First-principles data

Within HSE06-D3(BJ)//r2SCAN+rVV10, the reaction O-Hf(C5H5)(NMe2)2* + O3 → O-Hf(NMe2)2(C5H5O3)* (oxidant's insertion; following O-H* + HfCp(NMe2)3 → O-Hf(C5H5)(NMe2)2* + HNMe2; the grafted Hf is bonded to one O of the surface) on α-cristobalite SiO2(101) with 4.9 single silanols per nm² (1.63 nm² cell) (remark: not checked against measurements; a lower path may exist; a spin crossing wasn't calculated; an electron probably moves on adsorption; its electronic state is in doubt; one determinant describes ozone poorly; the surface has already gained unpaired spins) is found to have an activation barrier relative to the adsorbed state of 0.63 eV.